First-principles data

| formula | system | method | remark | result |
|---|---|---|---|---|
| amorphous SiO2 surface with a Si-CH3 density of 4.1 nm⁻² | reaction Ru(tmm)(CO)3 → Ru(tmm)(CO)2* + CO (Ru(tmm)(CO)3 = tricarbonyl(trimethylenemethane)ruthenium), 1.45 nm² supercell | ωB97M-V//r2SCAN+rVV10 | r2SCAN+rVV10 missed its lab check on barriers; may include the release of crowding strain; one patch of a glass that a learned potential made; the saddle may be that of another motion; the slab may have a lower form | energy barrier with respect to the adsorbed state 1.63 eV; ETS − E(separated reactants) 1.05 eV |
| H/Si(110) surface, H-covered everywhere but the reaction site | reaction AsH3(g) → AsH2* + H* (dissociative adsorption) at two bonded surface atoms (bare Si and bare Si), 1.25 nm² surface cell | HSE06-D3(BJ)//r2SCAN+rVV10 | r2SCAN+rVV10 missed its lab check on barriers | activation energy with respect to the adsorbed reactant 0.52 eV; saddle-point energy relative to the separated reactants -0.49 eV; Ea,rev 2.18 eV |